Calculated properties

| formula | space group | system | theory | remark | result | experimental value |
|---|---|---|---|---|---|---|
| ZrTiB4 | P6/mmm | - | PBEsol | - | average DOS within approximately ±0.2 eV of the Fermi level 0.124 states/eV per atom; Drude ħω_p (rms average over x, y and z) 4.011 eV; unscreened plasma energy in the basal plane 4.217 eV; unscreened plasma frequency along c 3.564 eV; directionally averaged resistivity–mean free path product 22.20 10⁻¹⁶ Ω m²; in-plane ρ0 × λ (⊥ c) 19.59 10⁻¹⁶ Ω m² | - |
| Sc2TiInO | P4/mmm | on the lattice of Sc2TiAlO | LDA | - | average DOS within approximately ±0.2 eV of the Fermi level 0.792 states/eV per atom; largest on-site spin moment 0.000 μ_B | - |
| V2NiPt2Pd | Pmm2 | - | r2SCAN+rVV10 | - | computed energy gap 0.0 eV | - |
| Hg3Zn3Se3STe2 | Cm | - | PET-OMat-S (machine-learned potential) | - | shear sound speed (polycrystalline) 1.668 km s⁻¹; θD from elastic constants 182.2 K | - |
| LaAg2Al2 | I4/mmm | +1% uniaxial strain along [110] | MACE-MPA-0 (machine-learned potential) | - | softest optical mode frequency at q = 0 (negative if unstable) 60.49 cm^-1 | - |
| NbSn2 | I4/mmm | - | PBEsol | - | heat of formation -0.2 eV atom⁻¹ | - |
| GeSbTe3 | P21/m | at 1 GPa | r2SCAN+rVV10 | - | volume 29 Å³ per atom | - |
| SnZr2S3Se3 | P3m1 | - | HSE06+D3(BJ) | without LO-TO splitting | highest optical phonon frequency at Γ 351 cm^-1 | - |
| Mg4TaNbN6 | Cm | at 10 GPa | SevenNet-l3i5 (machine-learned potential) | - | volume 12 Å³ per atom | - |
| ilmenite LiNbO3 | - | +3% shear strain between [1-100] and [11-20] | HSE06 | - | computed energy gap 5.5 eV | unstrained LiNbO3 (trigonal, R3c): band gap 4.2 eV (single crystal) |
| Ta3Ir5 | Amm2 | - | r2SCAN | - | volume 15 Å³ per atom | - |
| TiAs2S6 | R3 | -0.75% biaxial strain in the (0001) plane | PET-OMAD-S+D3(BJ) (machine-learned potential) | - | volume 21 Å³ per atom | - |